Simulation summary

formula	space group	system	theory	remark	elastic Debye temperature [K]
monoclinic Pb₃ZnSSe₃	Cm, no. 8	constrained to the Pb₃CdSSe₃ lattice	r2SCAN	-	159.0
tetragonal MoRh₂	I4/mmm, no. 139	-	r2SCAN	-	459.8
orthorhombic Ge₂HfSiO₈	Pmmm, no. 47	-	r2SCAN	-	704.4
hexagonal La₂Se₂HF	P6̄m2, no. 187	-	PBEsol	-	339.6
rhombohedral Rb₄CdAs₂	R3̄m, no. 166	-	HSE06	-	133.1
TaWC2	Imm2	on the lattice of TaWN2	r2SCAN	-	589.6
orthorhombic InAl₄AsSb₄	Imm2, no. 44	-	PET-OMAD-S (machine-learned potential)	-	264.4
orthorhombic NbMo₃	Immm, no. 71	-	PBEsol	-	445.3
NbMo5	Cmmm	-	HSE06	-	480.0
monoclinic InGa₂NAsP	Pm, no. 6	-	SevenNet-0 (machine-learned potential)	-	284.8
cubic Fe₂MnPd	Fm3̄m, no. 225	-	PBEsol	-	379.5
tetragonal In₄B₂Sb₃As₃	P4̄m2, no. 115	-	r2SCAN	-	244.8
monoclinic RhRu₄Ni₃	P2/m, no. 10	-	r2SCAN	-	509.0
tetragonal tantalum digermanide	I4/mmm, no. 139	-	PET-OMat-S (machine-learned potential)	-	374.0
cubic MoFeIrGe	F4̄3m, no. 216	-	PBEsol	not the ground state	347.9
rhombohedral KYS₂	R3̄m, no. 166	constrained to the KLaS₂ lattice	PBEsol	-	302.1
monoclinic ordered GeSe₀.₂₅Te₀.₇₅	Cm, no. 8	-	SG4	-	272.2
La4SnPTe2	P2/m	-	PBEsol	-	237.8
Ca2PtCuAl4	Amm2	-	PBEsol	-	369.9
Gd3TiO	P-4m2	-	MACE-MPA-0 (machine-learned potential)	-	250.6
orthorhombic Sc₅AsS₄	Immm, no. 71	-	PBEsol	-	487.1
D022 ZrAl3	I4/mmm	-	r2SCAN	-	595.4
orthorhombic Zr₂MoGe₆	C222, no. 21	-	PBEsol	-	464.6
tetragonal RbBrF	I4/mmm, no. 139	-	PBEsol	-	166.4
tetragonal Pt₂P	P4/mmm, no. 123	-	MACE-MPA-0 (machine-learned potential)	-	201.2
monoclinic In₃Ga₄AlSb₈	Pm, no. 6	-	PET-OMAD-S (machine-learned potential)	-	212.2
TiTaCr	Imma	-	r2SCAN	-	335.8
rhombohedral CaZn₂Ga	R3̄m, no. 166	constrained to the CaCu₂Ga lattice	PBEsol	-	289.7
CaCu2Ga	R-3m	-	r2SCAN	-	314.6
orthorhombic Ir₂Sn	Pnma, no. 62	-	PBEsol	-	293.2
trigonal Sr₂CdZnO₂S₂	P3m1, no. 156	-	rVV10	-	300.5
monoclinic Cs₂SrZn₂S₄	C2/m, no. 12	-	r2SCAN	-	227.5